First-principles data

At the r2SCAN+rVV10 + transition-state theory with a kT/h prefactor level, an N dangling bond (backed by three Ga) near the interface of Al2O3 on GaN(0001) (1.0 Å into the GaN from interface 2, the N face, (000-1), of GaN against Al2O3, total charge 0, reaction: N-H + H′2 → N-H′ + HH′) (remark: one path at one site in one model; not checked against measurements) shows a log₁₀ of the forward reaction rate (s⁻¹) including zero-point energy at 125 °C of -24.5, a log₁₀ of the forward reaction rate (s⁻¹) including zero-point energy at 400 °C of -9.0, a zero-point-corrected log10 of the reverse reaction rate in s⁻¹ at 125 °C of -24.5 and a zero-point-corrected log10 of the reverse reaction rate in s⁻¹ at 400 °C of -9.0.

According to DD-PBE0 on HSE06 geometries, the (P(Ge) + P(Si)) complex in zinc-blende Si0.5Ge0.5 (an ordered alloy, charge +1, spin 1/2, about C3v symmetry, nucleus: Ge with 4 Si at 2.40 Å, 5.98 Å from the atom with the most spin, mean of 3 alike) has a N↑ − N↓ in the atom's Voronoi cell of 0.012 electrons.